First-principles data

[HSE06] CoHfGe₂ (space group P4/nmm): G_H = 93.22 GPa, Young's modulus E in the Hill approximation = 230.4 GPa, elastic stiffness coefficient c11 = 251.2 GPa, elastic stiffness coefficient c12 = 95.61 GPa, elastic stiffness coefficient c13 = 101.1 GPa, elastic stiffness coefficient c33 = 212.9 GPa
[GGA-PBEsol] Sn₃Mo₂Sb (space group Fmm2): lowest ω_opt(Γ) (< 0 if imaginary) = 107.9 1/cm